crystal & space group & system & functional & remark & result \\
\hline
monoclinic Bi$_{5}$SbS$_{4}$Te$_{5}$ & Cm & - & r2SCAN+D3(BJ) & doubtful & hole mass (harmonic mean over directions) 0.168 m_e \\
rhombohedral LaBaNO & R3m & - & DFT (PBEsol) & - & mean electron mass 0.77 m_e \\
(11$\bar{2}$0)-oriented trigonal RhMgRbCl$_{6}$ surface & P312 & 12.5 Å thin film & hybrid DFT (HSE06) & - & surface energy 0.32 J/m2 \\
MgCd2Se3 & Cm & As substituting for Se (site 2 of 6), 1 in 12 & DFT (LDA) & doubtful & net spin moment of the cell 0.463 μB; largest spin moment on one atom 0.107 μB \\
(101)-oriented tetragonal U$_{2}$O$_{2}$Te surface & I4/mmm & 7.4 Å thin film & vdW-DF2 & doubtful: it includes the strain energy of another functional's geometry & surface energy 0.71 J/m2 \\
SrSiO3 & Pm-3m & neutral F interstitial, 40-atom cell & DFT (r2SCAN) & - & net spin moment of the cell 1 μB; largest spin moment on one atom 0.437 μB \\
(110)-oriented cubic GaCoRuMn surface & F$\bar{4}$3m & 4.1 Å thin film & PET-OMat-S (machine-learned potential) & - & surface energy 1.98 J/m2 \\
(110)-oriented monoclinic Ca$_{2}$Sr$_{3}$Ba$_{4}$ surface & C2/m & 12.5 Å thin film & DFT (r2SCAN) & - & surface energy 0.39 J/m2 \\
hexagonal Ag$_{2}$Ba$_{2}$AsSb & P$\bar{6}$m2 & Si atom occupying an As lattice site, 1 out of 4 & AM05 & doubtful: it includes the strain energy of another functional's geometry & substitution energy 1.45 eV \\
trigonal Al$_{6}$InScN$_{8}$ & P3m1 & neutral O at an interstitial site, 48-atom supercell, referenced to the pure elements & DFT (LDA) & doubtful: it includes the strain energy of another functional's geometry & defect formation energy -0.47 eV \\
(11$\bar{2}$0)-oriented hexagonal VTi$_{2}$C surface & P6$_{3}$/mmc & 7.3 Å thin film & vdW-DF3-opt2 & doubtful: it includes the strain energy of another functional's geometry & surface energy 2.31 J/m2 \\
HfSnSe2Te2 & P-3m1 & neutral Sn-on-Hf antisite, 24-atom cell & r2SCAN+D3(BJ) & - & mean outward shift of the defect site's first shell of neighbours 0.063 Å; largest shift of a host atom 0.066 Å \\